Task: estimate the r2SCAN shifted to the HSE06 gap with spin–orbit coupling result for PbLuCuSe3 [Cmcm].
Answer: refractive index at 589 nm (along a) 4.23, refractive index at 589 nm (along b) 4.20 and refractive index at 589 nm (along c) 4.06

Task: estimate the r2SCAN shifted to the HSE06 gap result for Li2Cd2TeO6 [C2/m].
Answer: refractive index at 589 nm (perpendicular to the ab plane) 1.82, refractive index at 589 nm (along a) 1.89 and refractive index at 589 nm (along b) 1.90

Q: What does r2SCAN shifted to the HSE06 gap give for Pb2(BO3)Br [P321]?
A: The refractive index at 589 nm (across c) is 2.08 and the refractive index at 589 nm (along c) is 2.05.

Task: estimate the r2SCAN shifted to the HSE06 gap result for TbDyCu2O4 [P-3m1].
Answer: refractive index at 589 nm (across c) 2.21 and refractive index at 589 nm (along c) 2.02

Q: What does r2SCAN shifted to the HSE06 gap give for Ca4N2Te [Cmcm]?
A: The refractive index at 589 nm (along a) is 2.72, the refractive index at 589 nm (along b) is 3.08 and the refractive index at 589 nm (along c) is 3.03.

Task: estimate the r2SCAN shifted to the HSE06 gap result for Mg3VN3 [Cmcm].
Answer: refractive index at 589 nm (along a) 2.77, refractive index at 589 nm (along b) 2.57 and refractive index at 589 nm (along c) 3.31

Task: estimate the r2SCAN shifted to the HSE06 gap result for HfO2 [Pbcn].
Answer: refractive index at 589 nm (along a) 2.06, refractive index at 589 nm (along b) 2.02 and refractive index at 589 nm (along c) 2.08
Measurements on HfO2 (phase not stated) find a refractive index of 1.95 (infrared).

Q: What does r2SCAN shifted to the HSE06 gap give for SrAgScF6 [P-31c]?
A: The refractive index at 589 nm (across c) is 1.50 and the refractive index at 589 nm (along c) is 1.49.